I41/a CaWO4(112) on Fd-3m Si(111), fit 2; r2SCAN+rVV10 with HSE06 band edges; valence band offset ΔEv (positive if lower in the substrate) -4.93 eV; conduction band offset ΔEc (positive if lower in the substrate) -0.464 eV
P63/mmc Sc2O2S(0001) on Fm-3m RbCl(100); r2SCAN+rVV10 with HSE06 band edges; valence band offset ΔEv (positive if lower in the substrate) 1.62 eV; conduction band offset ΔEc (positive if lower in the substrate) -1.43 eV